Simulation summary

| Compound | Symmetry | Theory | Result |
|---|---|---|---|
| Nb2WSi3Ge3 | No. 5 | PET-OMAD-S (machine-learned potential) | shear modulus (Hill average) 116.3 GPa; Young's modulus (Hill average) 284.0 GPa; highest zone-centre vibration of the computed cell 355.7 cm⁻¹; energy of mixing from Nb2WSi6 and Nb2WGe6 in the C222 structure 19.29 meV/atom; Poisson's ratio (Hill average) 0.220; longitudinal speed of sound in a polycrystal 6.215 km/s |
| Zr2Ag2In3Sn | No. 69 | DFT (LDA) | density of states within about 0.4 eV of the Fermi level 0.375 states/eV per atom |